Simulation summary

At the DFT (r2SCAN) level, vanadium incorporated on the Mg sublattice in periclase (MgO) (charge +3) (remark: such values missed their lab check, which had only other elements; the frozen core may make Mg's shifts 10 to 20% too large) shows an initial-state Mg 2p core-level shift (CLS) in binding energy vs. pristine bulk, mean over 9 atoms 3.0 Å from the defect centre of 1.25 eV.